First-principles data

We ran r2SCAN+rVV10 on FrRbO2 (C2/c, No. 15) and found that its splitting of the top two valence bands is 0.09 eV.

We ran r2SCAN meta-GGA on BaB2S3O13 (Pnma) and found that its splitting of the top two valence bands is 0.00 eV.

When Zn2HfO4 (C2/m, No. 12) is calculated with r2SCAN meta-GGA, the splitting of the top two valence bands is 0.03 eV.

When RbNbF6 (R-3) is calculated with r2SCAN meta-GGA, the splitting of the top two valence bands is 0.00 eV.